{"formula": "tantalum mononitride (TaN)", "sg": "P-62m", "case": "hafnium impurity atoms dissolved, chemical potentials bounded by the elemental phases or spontaneous vacancy formation, competing compounds not considered", "xc": "RPBE on r2SCAN geometries", "remark": "the same calculation in r2SCAN missed its lab check; may not be converged with the cell's size; this route is in doubt", "activation energy for Ta-vacancy-mediated diffusion at equilibrium under Ta-rich conditions, referenced to the most stable site [eV]": 5.75, "equilibrium activation energy Q for diffusion via Ta vacancies in the N-rich limit, measured from its lowest-energy site [eV]": 3.78}